- monoclinic Ga4Ca (110) [C2/m], a half layer of Ca termination above Ga: DFT-r2SCAN azimuthally averaged tensile surface stress 0.5 N/m
- chalcopyrite ZnGeP2, O at the P position, in the growth that favours it most: r2SCAN with HSE06 band edges formation energy at the VBM for charge state +1 1.29 eV, formation energy at the VBM for charge state 0 2.07 eV, formation energy at the VBM for charge state -1 3.00 eV
- rhombohedral GeP3 (0001) [R-3m], Ge termination above 3 P: DFT-r2SCAN surface energy γ 0.19 J/m²
- Li2LaTa2O7 [I4/mmm], (001) surface, ending in half a plane of Li over O: DFT-r2SCAN outward shift δz of outer Li atoms with respect to mid-slab -0.40 Å